First-principles data

With r2SCAN meta-GGA, we obtain for the P_Si–H complex near the interface between SiO2 and the polar faces of 4H-SiC (interface 1 (SiO2 on the silicon face, (0001), of 4H-SiC), 3.2 Å into the 4H-SiC) (remark: one site in one model; not checked against measurements) a passivation energy (negative if exothermic) relative to molecular H2, for E_F at the 4H-SiC mid-gap of 1.90 eV.

Calculations on an O vacancy with added H near the Al2SiO5/GaN(0001) interface (Al2SiO5/GaN interface #2 (N-polar, (000-1)), 1.1 Å on the amorphous Al2SiO5 side) with HISS (remark: one site in one model; a lower structure may be missing; the passivant doesn't stay bonded at the defect; includes a wider rearrangement of the stack; its depth differs with its charge; not checked against measurements) yield a defect passivation energy with a reservoir of H2 molecules and a mid-gap Fermi level in GaN (negative for an exothermic reaction) of -1.76 eV.

With r²SCAN+rVV10, we obtain for a missing oxygen atom with 2 added hydrogen atoms near the monolayer-MoS2/amorphous-Al2O3 interface (1.5 Å from interface 1 on the amorphous Al2O3 side) (remark: one site in one model; includes a wider rearrangement of the stack; a lower structure may be missing; the passivant doesn't stay bonded at the defect; an unsure charge correction; not checked against measurements) a passivation reaction energy (negative = exothermic) with H2 molecules as the reservoir, E_F at mid-gap of monolayer MoS2 of -0.91 eV.

Calculations on an O vacancy with added 2 H near the interface of SiO2 on Si0.75Ge0.25(110) strained to Si (0.3 Å from interface 1 on the amorphous SiO2 side) with r2SCAN meta-GGA (remark: one site in one model; not checked against measurements) yield a defect passivation energy with a reservoir of H2 molecules and a mid-gap Fermi level in Si0.75Ge0.25 (negative for an exothermic reaction) of -0.61 eV.

With HSE06 hybrid DFT, we obtain for an N dangling bond back-bonded to two Si with H added, near the interface of Si3N4 with the polar faces of Al0.25Ga0.75N (Si3N4/Al0.25Ga0.75N interface #2 (N-polar, (000-1)), 2.6 Å on the amorphous Si3N4 side) (remark: one site in one model; a lower structure may be missing; not checked against measurements) a defect passivation energy with a reservoir of H2 molecules and a mid-gap Fermi level in Al0.25Ga0.75N (negative for an exothermic reaction) of -1.64 eV.

Calculations on a Si vacancy with added 2 H near the interface of amorphous SiO2 on amorphous InGaZnO4 (1.8 Å into the amorphous SiO2 from interface 1) with HISS (remark: one site in one model; includes a wider rearrangement of the stack; not checked against measurements) yield a defect passivation energy, H2 molecule reference, mid-gap Fermi level of amorphous InGaZnO4 (negative = energy released) of -4.94 eV.

Calculations on S on N's site with added H near the interface of Al2O3 on GaN(0001) (4.1 Å deep in GaN, interface 1, Ga-face (0001) GaN/Al2O3) with HSE06 hybrid DFT (remark: one site in one model; its depth differs with its charge; not checked against measurements) yield a defect passivation energy with a reservoir of H2 molecules and a mid-gap Fermi level in GaN (negative for an exothermic reaction) of 0.29 eV.

With HSE06 hybrid DFT, we obtain for near-interface Si dangling bond (back-bonds: 2 Si, 1 O) + H, Al2O3/SiO2/Si(001) (0.6 Å inside the Si from interface 1, where its top (001) surface meets SiO2) (remark: one site in one model; a lower structure may be missing; this method missed its lab check) a defect passivation energy with chemical potentials set by H2 molecules (Fermi energy at Si midgap, negative if exothermic) of -1.36 eV.

With HISS, we obtain for Si on Ga's site with added H near the interface of Al2O3 on cation-terminated In0.5Ga0.5As(001) (3.7 Å from interface 1 into the In0.5Ga0.5As, whose upper (001) face is cation-terminated and abuts Al2O3) (remark: one site in one model; the passivant doesn't stay bonded at the defect; includes a wider rearrangement of the stack; not checked against measurements) a defect passivation energy with a reservoir of H2 molecules and a mid-gap Fermi level in In0.5Ga0.5As (negative for an exothermic reaction) of 0.68 eV.

Calculations on (V_O + H) near the interface of amorphous SiO2 with overlying monoclinic HfO2(001) (2.0 Å from interface 1 on the amorphous SiO2 side) with HSE06 hybrid DFT (remark: one site in one model; includes a wider rearrangement of the stack; not checked against measurements) yield a passivation reaction energy (negative if exothermic) exchanging atoms with H2 molecules (Fermi level at mid-gap of monoclinic HfO2) of -0.48 eV.

Calculations on a missing sulfur atom with 2 added hydrogen atoms near the monolayer-WS2/amorphous-HfO2 interface (distance to interface 1 = 1.5 Å, in 1L-WS2) with r²SCAN+rVV10 (remark: one site in one model; the passivant doesn't stay bonded at the defect; its depth differs with its charge; not checked against measurements) yield a passivation reaction energy (negative = exothermic) with H2 molecules as the reservoir, E_F at mid-gap of monolayer WS2 of -1.48 eV.

With HISS, we obtain for oxygen-vacancy–hydrogen complex near the interface of an amorphous Al2O3 film on amorphous InGaZnO4 (2.5 Å from interface 2 on the amorphous InGaZnO4 side) (remark: one site in one model; the defect moves or rebonds away from this site; a lower state of another sort isn't counted; a lower structure may be missing; the passivant doesn't stay bonded at the defect; includes a wider rearrangement of the stack; not checked against measurements) a defect passivation energy, H2 molecule reference, mid-gap Fermi level of amorphous InGaZnO4 (negative = energy released) of -1.52 eV.

Calculations on W on Ga's site with added H near the interface of amorphous HfO2 on amorphous InGa3Zn2O8 (1.5 Å into the amorphous InGa3Zn2O8 from interface 1) with HSE06 hybrid DFT (remark: one site in one model; includes a wider rearrangement of the stack; not checked against measurements) yield a defect passivation energy, H2 molecule reference, mid-gap Fermi level of amorphous InGa3Zn2O8 (negative = energy released) of -2.57 eV.